DFT results

| Crystal | System | Theory | Remark | ²⁷Al C$_Q$ [MHz] | Spin density integrated over the atom's Voronoi cell [electrons] |
|---|---|---|---|---|---|
| 2H-AlN | silicon–nitrogen defect pair (Si$_{\mathrm{Al}}$–N$_{\mathrm{i}}$), charge -1, spin 1/2, about C1 symmetry, nucleus: Al with 4 N at 1.86 to 1.90 Å, 4.98 Å from the atom with the most spin | DD-PBE0 on HSE06 geometries | this charge is never the stable one | 2.83 | 0.007 |